{"compound": "amorphous mixed oxide of indium, gallium and zinc in the atomic proportions 3:2:1", "system": "O atom (bonded to 2 In and 2 Ga; 2.72 Å from the defect) at an O vacancy (charge 0; the missing O was bonded to 1 In, 1 Ga and 2 Zn; nearest metals In at 1.7 Å, Zn at 1.9 Å, Zn at 2.2 Å, Ga at 2.6 Å and In at 3.6 Å)", "method": "DFT (r2SCAN)", "remark": "not checked against measurements; a learned potential made the glass; includes a lasting rearrangement of the glass; with the core hole its sign may differ", "O 1s binding energy shift in the initial-state approximation, relative to the O mean in the pristine film [eV]": 0.35, "O 1s binding energy shift without final-state effects, relative to the same atom in the absence of the defect [eV]": 0.11}
{"compound": "amorphous In-Ga oxide (In:Ga = 1:2)", "system": "O atom (bonded to 3 Ga; 2.44 Å from the defect) at interstitial H (charge -1; as H on metal; nearest metals Ga at 1.6 Å, Ga at 2.0 Å, Ga at 2.9 Å, Ga at 3.0 Å and In at 3.1 Å)", "method": "DFT (r2SCAN)", "remark": "not checked against measurements; a learned potential made the glass; usually not the lowest form at this charge; without the cell's charged background, about 0.2 eV higher per unit of positive charge; with the core hole its sign may differ", "O 1s binding energy shift in the initial-state approximation, relative to the O mean in the pristine film [eV]": 0.03, "O 1s binding energy shift without final-state effects, relative to the same atom in the absence of the defect [eV]": -0.56}
{"compound": "amorphous mixed oxide of indium, gallium and zinc in the atomic proportions 1:3:2", "system": "O atom (bonded to 1 In and 2 Ga; 3.05 Å from the defect) at interstitial H (charge -1; as a hydroxyl; nearest metals Zn at 2.4 Å, Ga at 2.4 Å, In at 2.7 Å, Zn at 2.8 Å and Zn at 2.8 Å)", "method": "DFT (r2SCAN)", "remark": "not checked against measurements; a learned potential made the glass; metals trap two of the electrons, and in HSE06 such forms are almost never as stable as charge +1; without the cell's charged background, about 0.2 eV higher per unit of positive charge; with the core hole its sign may differ", "O 1s binding energy shift in the initial-state approximation, relative to the O mean in the pristine film [eV]": -0.24, "O 1s binding energy shift without final-state effects, relative to the same atom in the absence of the defect [eV]": -0.36}
{"compound": "amorphous In-Zn-O with In:Zn = 1:2", "system": "O atom (bonded to 1 In and 3 Zn; 3.43 Å from the defect) at interstitial H (charge -1; as a hydroxyl; nearest metals Zn at 2.4 Å, Zn at 2.4 Å, In at 2.6 Å, In at 2.7 Å and Zn at 2.7 Å)", "method": "DFT (r2SCAN)", "remark": "not checked against measurements; a learned potential made the glass; it may ionize in a larger cell; metals trap two of the electrons, and in HSE06 such forms are almost never as stable as charge +1; includes a lasting rearrangement of the glass; without the cell's charged background, about 0.2 eV higher per unit of positive charge; with the core hole its sign may differ", "O 1s binding energy shift in the initial-state approximation, relative to the O mean in the pristine film [eV]": 0.19, "O 1s binding energy shift without final-state effects, relative to the same atom in the absence of the defect [eV]": 0.22}